formula; symmetry; case; method; result
WP2; C2/m; -; PBEsol; near-Fermi-level density of states (DOS, window half-width ≈ 0.4 eV) 0.302 states/eV per atom
Ti2PBr; P-6m2; -; SevenNet-l3i5 (machine-learned potential); frequency of the lowest Γ-point optical mode (negative values denote imaginary frequencies) 170.9 cm^-1
Ni2MnGa; -; film, in (100) orientation,, thickness ≈ 8 Å, indexed as {110} in the underlying tetragonal cell, Sc substituted for the outermost Mn; PBEsol; "avg. NN distance rNN 2.447 Å; z_max − z_min of the atomic positions 6.363 Å; nearest-neighbor distance between a substituted site and the rest of the film 2.656 Å"
NiRhCuAl; Pmm2; -; PBEsol; average nearest-neighbor distance around Rh (CN = 12) 2.597 Å
LAO; #140; neutral fluorine interstitial (F_{i}), 40-atom simulation cell; PBE; "net spin magnetic moment per cell 1 μ_B; maximum spin magnetic moment on a single atom 0.420 μ_B"
In3Te4; #166; -; PBE+D3(BJ); near-Fermi-level density of states (DOS, window half-width ≈ 0.2 eV) 0.239 states/eV per atom
TiAuCu2; P4/mmm; (110) surface, 8.9 Å film; BLYP; "near-Fermi-level density of states (DOS, window half-width ≈ 0.2 eV) 0.859 states/eV per atom; spin polarization near EF 16.98 %; maximum spin magnetic moment on a single atom 0.434 μ_B"
Mg4GeSiO8; #156; tin atom occupying a magnesium lattice site (Sn_{Mg}) (site 2 of 2), on 1 of 8 sublattice sites; PET-OMat-S (machine-learned potential); energy of substitution 3.69 eV